Calculations on one triplet O2 molecule in a-La2Si2O7 (lowest-energy interstitial site of one cell, centre 2.35 Å from the nearest pristine host atom, shortest nonbonded contact O···O 2.45 Å) with PBE0-D3(BJ) on r²SCAN+rVV10 geometries (remark: not checked against measurements; a learned potential made the glass; the search can miss sites where the gas takes an electron or reacts) yield an E_sol (vs. free gas, < 0 if bound) of 0.55 eV.
Calculations on the reaction in which HF cleaves the B–O bond of the borosilicate glass model fragment B(OH)2-OSi(OH)3 in an aqueous medium (no additional explicit waters, 1 M etchant, associative pathway) with ωB97M-V/C-PCM//B3LYP-D4 (remark: this method missed its lab check) yield a Gibbs free energy of the reactant complex relative to the separated reactants at 25 °C of 8.7 kJ/mol, a relative Gibbs energy of intermediate 1 (adduct, 25 °C, separated reactants = 0) of 83.8 kJ/mol, a Gibbs energy ΔG of transition state 2 (transfer of hydrogen) relative to the infinitely separated reactants at 25 °C of 99.4 kJ/mol, a Gibbs free energy of the second intermediate (adduct) relative to the separated reactants at 25 °C of 8.9 kJ/mol, a G(TS3, B-O breaking + H transfer) − G(separated reactants) at 25 °C of 105.3 kJ/mol and a ΔGPC relative to isolated reactants (T = 25 °C) of -3.5 kJ/mol.